DFT results

When K2ThSnSe2S2 (#10) is calculated with r²SCAN+D3(BJ)-ATM (remark: doubtful: it includes the strain energy of another functional's geometry), the ΔE_mix vs. P2/m K2ThSnSe4 and P2/m K2ThSnS4 is 21.53 meV/atom.